First-principles data

InNdOSe2 (P4/nmm), under 3 GPa by DFT-PBEsol => relative volume change -4.483 %